Simulation summary

According to DFT-r2SCAN, Co replacing Si at the coincidence heterointerface of the tetragonal polymorph of WSi2, (110) face, and the Ti-terminated (111) face of TiN (most stable site, one solute atom per 0.71 nm², matched at 4:9 surface cells, rotated by 0.2°, TiN strained by 1.2% and 0.4%) (remark: an idealized interface, with no sites tried inside the TiN; may not be fully relaxed) has a Voronoi volume of the Co solute of 14.0 Å³.